At the r2SCAN+rVV10 level, Y₅Ge₂Sb₂ (Cmce) shows an absolute value of eQV_zz/h at the antimony nucleus of 54.0 MHz and a position of the highest-frequency peak in the antimony NQR spectrum of 15.2 MHz.

At the r2SCAN meta-GGA level, Sc₆Ge₂Se₃S (C2/m) shows a 450 nm reflectance of 33 %, a 550 nm reflectance of 39 %, a 633 nm reflectance of 41 % and a 650 nm reflectance of 41 %.

According to r2SCAN meta-GGA, BaSr9Ca2 (P4/mmm) has a plasma frequency of 2.41 eV, an rms band velocity at the Fermi level of 4.13 ×10⁵ m/s, a ρλ of 37.4 ×10⁻¹⁶ Ω m², a minimum plasma frequency of 2.12 eV, a plasma frequency along the direction where it is highest of 2.55 eV and a best-axis ρλ of 33.8 ×10⁻¹⁶ Ω m².

At the r2SCAN meta-GGA level, La5O4(TeO3)2Br3 (C2/m) shows a conduction-band effective mass along b of 0.54 m_0 and an electron effective mass in a direction tilted 2 degrees from the perpendicular to the ab plane of 2.3 m_0.